| Compound | Case | Theory | Remark | Result |
|---|---|---|---|---|
| Sb on S's site in free-standing monolayer 1T-HfS2 | - | HSE06 | such sites, shapes and spins missed their lab check | net spin magnetic moment (q = +2) 1 μ_B; nearest-neighbour Sb–S distance in charge state +2 2.54 Å; Bader (QTAIM) charge of the Sb atom, q = +2 0.17 e; net spin magnetic moment (q = +1) 2 μ_B; nearest-neighbour Sb–Hf distance in charge state +1 3.16 Å; Bader (QTAIM) charge of the Sb atom, q = +1 -0.30 e |
| the reaction Mo((CH3)3CN)2(C2H5)Cl* → Mo((CH3)3CN)2(C2H4)Cl* + H* on Mo(110) | - | optB88-vdW//rev-vdW-DF2 | this method puts whole depositions too far uphill; a bond is so stretched that an adsorbate may be little more than its pieces | energy of reaction with all species adsorbed separately -0.59 eV |
| an O dangling bond (backed by one Si) with added H near the interface of SiO2 on Si0.75Ge0.25(110) strained to Si | 5.8 Å into the amorphous SiO2 from interface 1 | r²SCAN | one site in one model; this method missed its lab check | r(O-H) at charge 0 0.959 Å; oxygen–hydrogen harmonic stretching wavenumber, charge state 0 3857 1/cm; O-H stretching-mode wavenumber including anharmonicity, charge state 0 3689 1/cm; harmonic O-D stretch wavenumber at charge state 0 2808 1/cm; O-D local vibrational mode (LVM) frequency with anharmonic correction, charge state 0 2718 1/cm |
| gas-phase dissociative electron attachment e⁻ + BCl2(OiPr) → BCl2⁻ + OiPr | - | r2SCAN-D4//ωB97X-D3(BJ) | not checked against measurements | thermochemical threshold Eth(0 K) 4.45 eV |
| the gas-phase dissociation nPr → C3H6 + H | parent molecule: propyl radical | ωB97M-V//ωB97X-D3(BJ) | not checked against measurements | bond dissociation energy D_0 1.39 eV |
| InMe2(OiPr) adsorbed on hydroxylated α-Al2O3(0001), with 15.3 bridging OH per nm² | 0.73 intact molecules per nm² | r2SCAN+rVV10 | - | adsorbate charge state from Bader charge analysis (net charge, electron gain negative) -0.01 e; vacuum level shift ΔE_vac due to adsorption 0.51 eV |
| otherwise H-passivated Si(001)-2×1 surface with Ge as the topmost atomic layer | reaction C(CH3)3* → H* + CH2C(CH3)2(g) (β-hydride elimination; the group's β H atom goes to the Ge atom that bore the alkyl) at the two atoms of one dimer (Ge-C(CH3)3 and Ge-H), 2.36 nm² slab cell | HSE06-D3(BJ)//r2SCAN+rVV10 | not checked against measurements | reaction energy to the separated products 1.41 eV |
| Fe–Pd pair (neutral atoms, isolated) | zero of energy at infinitely separated atoms, lowest electronic state obtained | scalar-relativistic r2SCAN | not checked against measurements | interaction energy ΔE_int at 0.3 Å 7712.7 eV; interaction energy ΔE_int at 0.35 Å 5181.2 eV; interaction energy ΔE_int at 0.4 Å 3600.5 eV; interaction energy ΔE_int at 0.45 Å 2577.3 eV; interaction energy ΔE_int at 0.5 Å 1896.2 eV; interaction energy ΔE_int at 0.6 Å 1017.1 eV |